First-principles data

We ran PBEsol on r2SCAN geometries on vanadium impurity atoms dissolved in trigonal Ni₂Al₃ in P3̄m1 (rich limits set by the pure elements or spontaneous vacancies, ignoring other compounds) (remark: the same calculation in r2SCAN missed its lab check; this route is in doubt) and found that its activation energy for Ni-vacancy-mediated diffusion at equilibrium under Ni-rich conditions, referenced to the most stable site is 6.04 eV, its Ni-rich equilibrium activation enthalpy of diffusion via V_Al, with its most stable site as the zero of energy is 2.74 eV, its Al-rich equilibrium activation enthalpy of diffusion via V_Ni, with its most stable site as the zero of energy is 2.12 eV and its activation energy for Al-vacancy-mediated diffusion at equilibrium under Al-rich conditions, referenced to the most stable site is 3.99 eV.